Simulation summary

We ran DFT-r2SCAN on diffusion of interstitial Zn in wurtzite AlN (P63mc) (path: the lowest for long-range travel within one plane, charge +2) (remark: a rival form or path lies close; not checked against measurements) and found that its migration energy Em at ΔV/V0 = -1.5% (hydrostatic) is 0.866 eV, its migration energy Em at ΔV/V0 = +1.5% (hydrostatic) is 0.744 eV, its migration barrier Em (ε_biaxial = -2%, (001) plane) is 0.693 eV, its migration barrier Em (ε_biaxial = +2%, (001) plane) is 0.888 eV, its diffusion barrier for the most favourable orientation under uniaxial [100] loading, strain -1% is 0.799 eV and its diffusion barrier for the most favourable orientation under uniaxial [100] loading, strain +1% is 0.828 eV.

We ran DFT-PBEsol on diffusion of interstitial N in α-Ti (P63/mmc) (path: the lowest for long-range travel) (remark: this method missed its lab check) and found that its migration energy Em at ΔV/V0 = -1.5% (hydrostatic) is 2.372 eV, its migration energy Em at ΔV/V0 = +1.5% (hydrostatic) is 2.358 eV, its migration barrier Em (ε_biaxial = -2%, (001) plane) is 2.463 eV, its migration barrier Em (ε_biaxial = +2%, (001) plane) is 2.201 eV, its diffusion barrier for the most favourable orientation under uniaxial [100] loading, strain -1% is 2.328 eV and its diffusion barrier for the most favourable orientation under uniaxial [100] loading, strain +1% is 2.266 eV.

When diffusion of the N_O-V_O complex in ferroelectric orthorhombic HfO2 (path: the lowest for long-range travel along one line, charge +1) is calculated with DFT-r2SCAN (remark: a rival form or path lies close; not checked against measurements), the migration energy Em at ΔV/V0 = -1.5% (hydrostatic) is 1.279 eV, the migration energy Em at ΔV/V0 = +1.5% (hydrostatic) is 1.209 eV, the migration barrier Em (ε_biaxial = -2%, (001) plane) is 1.767 eV, the migration barrier Em (ε_biaxial = +2%, (001) plane) is 0.714 eV, the activation energy for migration with uniaxial stress along [100] giving -1% strain is 1.315 eV and the activation energy for migration with uniaxial stress along [100] giving +1% strain is 1.174 eV.

When diffusion of interstitial He in m-ZrO2 (path: the lowest for long-range travel within one plane, charge 0) is calculated with DFT-r2SCAN (remark: not checked against measurements), the migration energy Em at ΔV/V0 = -1.5% (hydrostatic) is 1.682 eV, the migration energy Em at ΔV/V0 = +1.5% (hydrostatic) is 1.524 eV, the migration barrier Em (ε_biaxial = -2%, (001) plane) is 1.730 eV, the migration barrier Em (ε_biaxial = +2%, (001) plane) is 1.411 eV, the activation energy for migration with uniaxial stress along [100] giving -1% strain is 1.659 eV and the activation energy for migration with uniaxial stress along [100] giving +1% strain is 1.565 eV.

We ran DFT-r2SCAN on diffusion of interstitial Ge in diamond (C) (path: the lowest for long-range travel, charge 0) (remark: a change of spin could lower the barrier; this method missed its lab check) and found that its migration energy Em at ΔV/V0 = -1.5% (hydrostatic) is 7.910 eV, its migration energy Em at ΔV/V0 = +1.5% (hydrostatic) is 7.811 eV, its Em at -2% biaxial (001) in-plane strain, most favourable orientation is 8.130 eV, its Em at +2% biaxial (001) in-plane strain, most favourable orientation is 7.443 eV, its diffusion barrier for the most favourable orientation under uniaxial [110] loading, strain -1% is 7.781 eV and its diffusion barrier for the most favourable orientation under uniaxial [110] loading, strain +1% is 7.617 eV.

We ran DFT-r2SCAN on In migration by the vacancy mechanism in MgO (Fm-3m) (path: the lowest for long-range travel, on Mg's site, paired with a vacancy of Mg, charge -1) (remark: a rival form or path lies close; not checked against measurements) and found that its migration energy Em at ΔV/V0 = -1.5% (hydrostatic) is 2.369 eV, its migration energy Em at ΔV/V0 = +1.5% (hydrostatic) is 2.285 eV, its Em at -2% biaxial (001) in-plane strain, most favourable orientation is 2.304 eV, its Em at +2% biaxial (001) in-plane strain, most favourable orientation is 2.113 eV, its diffusion barrier for the most favourable orientation under uniaxial [110] loading, strain -1% is 2.283 eV and its diffusion barrier for the most favourable orientation under uniaxial [110] loading, strain +1% is 2.166 eV.

We ran DFT-r2SCAN on diffusion of the Li_Zn-V_Zn complex in B4 ZnO (path: the lowest for long-range travel within one plane, charge -3) (remark: the pair may not be bound; a rival form or path lies close; a loosely converged saddle; not checked against measurements) and found that its migration energy Em at ΔV/V0 = -1.5% (hydrostatic) is 0.980 eV, its migration energy Em at ΔV/V0 = +1.5% (hydrostatic) is 1.101 eV, its migration barrier Em (ε_biaxial = -2%, (001) plane) is 0.925 eV, its migration barrier Em (ε_biaxial = +2%, (001) plane) is 1.171 eV and its diffusion barrier for the most favourable orientation under uniaxial [100] loading, strain -1% is 0.979 eV.

We ran DFT-r2SCAN on diffusion of interstitial He in 4H-SiC (path: the lowest for long-range travel within one plane, charge 0) (remark: a rival form or path lies close; not checked against measurements) and found that its migration energy Em at ΔV/V0 = -1.5% (hydrostatic) is 2.205 eV, its migration energy Em at ΔV/V0 = +1.5% (hydrostatic) is 2.111 eV, its migration barrier Em (ε_biaxial = -2%, (001) plane) is 2.169 eV, its migration barrier Em (ε_biaxial = +2%, (001) plane) is 2.138 eV, its diffusion barrier for the most favourable orientation under uniaxial [100] loading, strain -1% is 2.132 eV and its diffusion barrier for the most favourable orientation under uniaxial [100] loading, strain +1% is 2.099 eV.

We ran DFT-PBEsol on diffusion of interstitial B in face-centered cubic Al (path: the lowest for long-range travel) (remark: this method missed its lab check) and found that its migration energy Em at ΔV/V0 = -1.5% (hydrostatic) is 0.917 eV, its migration energy Em at ΔV/V0 = +1.5% (hydrostatic) is 0.848 eV, its Em at -2% biaxial (111) in-plane strain, most favourable orientation is 0.795 eV, its Em at +2% biaxial (111) in-plane strain, most favourable orientation is 0.728 eV, its diffusion barrier for the most favourable orientation under uniaxial [100] loading, strain -1% is 0.813 eV and its diffusion barrier for the most favourable orientation under uniaxial [100] loading, strain +1% is 0.827 eV.

We ran DFT-PBEsol on diffusion of interstitial O in fcc Ag (path: the lowest for long-range travel) (remark: this method missed its lab check) and found that its migration energy Em at ΔV/V0 = -1.5% (hydrostatic) is 0.529 eV, its migration energy Em at ΔV/V0 = +1.5% (hydrostatic) is 0.474 eV, its Em at -2% biaxial (111) in-plane strain, most favourable orientation is 0.442 eV, its Em at +2% biaxial (111) in-plane strain, most favourable orientation is 0.275 eV, its diffusion barrier for the most favourable orientation under uniaxial [100] loading, strain -1% is 0.502 eV and its diffusion barrier for the most favourable orientation under uniaxial [100] loading, strain +1% is 0.497 eV.

We ran DFT-PBEsol on diffusion of the O_N-V_N complex in rock-salt TiN (Fm-3m) (path: the lowest for long-range travel) (remark: a rival form or path lies close; not checked against measurements) and found that its migration energy Em at ΔV/V0 = -1.5% (hydrostatic) is 3.423 eV, its migration energy Em at ΔV/V0 = +1.5% (hydrostatic) is 3.089 eV, its Em at +2% biaxial (001) in-plane strain, most favourable orientation is 2.731 eV, its diffusion barrier for the most favourable orientation under uniaxial [100] loading, strain -1% is 3.250 eV and its diffusion barrier for the most favourable orientation under uniaxial [100] loading, strain +1% is 3.135 eV.

When diffusion of interstitial Cl in anatase (TiO2) (path: the lowest for long-range travel within one plane, charge -1) is calculated with DFT-r2SCAN (remark: a rival form or path lies close; not checked against measurements), the migration energy Em at ΔV/V0 = -1.5% (hydrostatic) is 0.506 eV, the migration energy Em at ΔV/V0 = +1.5% (hydrostatic) is 0.682 eV, the diffusion barrier for the most favourable orientation under uniaxial [100] loading, strain -1% is 0.625 eV and the diffusion barrier for the most favourable orientation under uniaxial [100] loading, strain +1% is 0.563 eV.

We ran DFT-PBEsol on Ni migration by the vacancy mechanism in C54 TiSi2 (Fddd) (path: the lowest for long-range travel along one line, on Ti's site, paired with a vacancy of Ti) (remark: a rival form or path lies close; not checked against measurements) and found that its migration energy Em at ΔV/V0 = -1.5% (hydrostatic) is 4.077 eV, its migration energy Em at ΔV/V0 = +1.5% (hydrostatic) is 3.804 eV, its migration barrier Em (ε_biaxial = -2%, (001) plane) is 4.191 eV, its migration barrier Em (ε_biaxial = +2%, (001) plane) is 3.562 eV, its activation energy for migration with uniaxial stress along [100] giving -1% strain is 3.974 eV and its activation energy for migration with uniaxial stress along [100] giving +1% strain is 3.900 eV.

When diffusion of interstitial Al in hexagonal GaN (path: the lowest for long-range travel within one plane, charge +3) is calculated with DFT-r2SCAN (remark: not checked against measurements), the migration energy Em at ΔV/V0 = -1.5% (hydrostatic) is 1.373 eV, the migration energy Em at ΔV/V0 = +1.5% (hydrostatic) is 1.139 eV, the diffusion barrier for the most favourable orientation under uniaxial [100] loading, strain -1% is 1.237 eV and the diffusion barrier for the most favourable orientation under uniaxial [100] loading, strain +1% is 1.209 eV.